Computed values

Si, complex formed by substitutional aluminum and an iron interstitial, charge +1, spin 2, about Cs symmetry, nucleus: Si with 3 Si at 2.35 to 2.36 Å, 1 Al at 2.46 Å and 1 Fe at 2.80 Å, 2.8 Å from the atom with the most spin
functional: HSE06
remark: the isotropic part lacks core polarization
isotropic hyperfine constant a(²⁹Si): -9.45 MHz
anisotropic part b of the silicon-29 hyperfine interaction (where A∥ = a + 2b): -0.93 MHz